First-principles data

Q: What does RPBE on r²SCAN geometries give for Ag diffusion via vacancies in AlMo3 (#223) (Mo-site substitutional–vacancy pair, vacancy also on the Mo site) (remark: not checked against measurements; an upper bound; activation energies built on it missed their lab check)?
A: The migration barrier (along [010]) is 3.49 eV, the upper bound on the migration barrier (in all three dimensions) is 3.96 eV and the top of the highest hop in which the guest moves (above the lowest guest-vacancy pair) is 2.28 eV.

Task: estimate the r²SCAN+rVV10 result for formerly bare GaN(10-10) after exchanging 4.1 N per nm² for F at 3 F per N (0.99 nm² supercell).
Answer: mean Bader charge before the modification (surface Ga bonded to 1 F of the added atoms) 1.67 e, mean Bader charge after the modification (surface Ga bonded to 1 F of the added atoms) 1.74 e, mean length of the intact back bonds to N before the modification (surface Ga bonded to 1 F of the added atoms) 1.941 Å and mean length of the intact back bonds to N after the modification (surface Ga bonded to 1 F of the added atoms) 1.904 Å

Task: estimate the DFT (r2SCAN) result for germanium telluride (#160) (polar rhombohedral phase, resolved shear on (10-11) in [-12-10], other stresses zero).
Answer: volume change (at 5.7% shear strain) 0.3 %

Task: estimate the transition-state theory with Eckart tunneling on r²SCAN-D4//ωB97X-D3(BJ) result for the gas-phase abstraction SiH(CH3)3 + NH2 → Si(CH3)3 + NH3.
Answer: log10 of the rate constant in cm³ molecule⁻¹ s⁻¹ (100 °C, high-pressure limit) -12.2, log10 of the rate constant in cm³ molecule⁻¹ s⁻¹ (200 °C, high-pressure limit) -12.1, log10 of the rate constant in cm³ molecule⁻¹ s⁻¹ (300 °C, high-pressure limit) -12.0 and log10 of the rate constant in cm³ molecule⁻¹ s⁻¹ (400 °C, high-pressure limit) -12.0